Computed values

When neutral nickel on the platinum site in Ni4PtFe3 (space group I4/mmm, #139) (supercell size: 32 atoms) is calculated with r2SCAN+rVV10, the mean density of states in a window of roughly ±0.4 eV centred on E_F is 0.605 states/eV per atom, the degree of spin polarisation around E_F is -55.52 %, the net spin magnetic moment per cell is 50.49 μ_B and the maximum site-projected spin moment is 3.173 μ_B.
When CoPdGe2Si2 (space group R3m) is calculated with DFT-r2SCAN, the mean density of states in a window of roughly ±0.4 eV centred on E_F is 0.241 states/eV per atom.
When a neutral cobalt vacancy in CoZrC (space group P-62m, #189) (supercell size: 27 atoms) is calculated with DFT-HSE06, the mean density of states in a window of roughly ±0.4 eV centred on E_F is 0.173 states/eV per atom, the degree of spin polarisation around E_F is 17.85 %, the net spin magnetic moment per cell is 10.07 μ_B and the maximum site-projected spin moment is 1.606 μ_B.
Experiment gives FeNi3 (Pm-3m) an ordered moment of 2.99 μB (Cu3Au type, for Fe, ordered state). We ran WC on L12 FeNi3 (space group Pm-3m, #221) and found that its mean density of states in a window of roughly ±0.4 eV centred on E_F is 0.871 states/eV per atom, its degree of spin polarisation around E_F is -57.73 % and its maximum site-projected spin moment is 2.843 μ_B.